Task: estimate the LDA result for ordered InBr0.5Cl0.5 (No. 6) (remark: doubtful: it includes the strain energy of another functional's geometry).
Answer: energy of mixing from InBr and InCl in the Cmcm structure 8.363 meV/atom